Simulation summary

| Crystal | Space group | Method | Limiting solar efficiency of a film 100 nm thick [%] |
|---|---|---|---|
| Mg2MnWO6 | R3 | an independent-particle absorption spectrum (r2SCAN+U) | 8.2 |